SevenNet-0 (machine-learned potential) run on ScCu3O6 (space group Cmmm), -0.5% uniaxial strain along [010] finished: strain energy per atom = 0.150 meV per atom, uniaxial stress (tension positive) = -0.915 GPa